Simulation summary

- monoclinic InTlCs₂I₄ (space group P2/m): PET-OMAD-S (machine-learned potential) ΔE_mix vs. P3̄m1 CsTlI₂ and P3̄m1 CsInI₂ -0.365 meV per atom